First-principles data

Task: estimate the r²SCAN+SOC result for YZr2Ge4 [Immm, orthorhombic] (remark: doubtful: it includes the strain energy of another functional's geometry).
Answer: heat of formation -0.7 eV/atom

Q: What does OFR2 give for TiRhPtZn [I-4m2, tetragonal] (remark: doubtful: it includes the strain energy of another functional's geometry)?
A: The heat of formation is -0.8 eV/atom.

Q: What does r2SCAN give for PtNi6AgAl8 [Cmmm, orthorhombic] (remark: doubtful: it includes the strain energy of another functional's geometry)?
A: The heat of formation is -0.6 eV/atom.

Task: estimate the WC result for MgCd2SeTe2 [Immm, orthorhombic] (remark: doubtful: it includes the strain energy of another functional's geometry).
Answer: heat of formation -0.5 eV/atom

Q: What does r2SCAN give for RbNaMgCdBi2 [Pmm2]?
A: The heat of formation is -0.5 eV/atom.

Task: estimate the optPBE-vdW result for La5Nb2O12 [C2/m, monoclinic] (remark: doubtful: it includes the strain energy of another functional's geometry).
Answer: heat of formation -3.5 eV/atom

Task: estimate the BLYP result for Fe2Co3Ga [C2/m, monoclinic] (remark: doubtful: it includes the strain energy of another functional's geometry).
Answer: heat of formation 0.0 eV/atom

Q: What does rev-vdW-DF2 give for TaW3S7Se [P3m1, trigonal]?
A: The heat of formation is -1.0 eV/atom.

Q: What does mBEEF give for Mn2RuAuSb2 [P-4m2, tetragonal]?
A: The heat of formation is -0.3 eV/atom.

Q: What does PET-OMat-S (machine-learned potential) give for VRuCoPd [Pmmm, orthorhombic]?
A: The heat of formation is -0.1 eV/atom.

Q: What does AM05 give for AgLaPt2Al2 [P-3m1, trigonal] (remark: doubtful: it includes the strain energy of another functional's geometry)?
A: The heat of formation is -0.8 eV/atom.

Task: estimate the SevenNet-l3i5 (machine-learned potential) result for MgZrAu [P-62m, hexagonal].
Answer: heat of formation -0.5 eV/atom

Task: estimate the PBEsol result for CaCrCoC2 [I-4m2, tetragonal].
Answer: heat of formation -0.1 eV/atom

Task: estimate the PBEsol result for MoIrRu3Ni3 [P-4m2, tetragonal].
Answer: heat of formation 0.0 eV/atom

Q: What does LDA give for Mo4S3SeTe4 [P3m1] (remark: doubtful: it includes the strain energy of another functional's geometry)?
A: The heat of formation is -0.6 eV/atom.

Q: What does LDA give for Zr3S [P6322] (remark: doubtful: it includes the strain energy of another functional's geometry)?
A: The heat of formation is -0.9 eV/atom.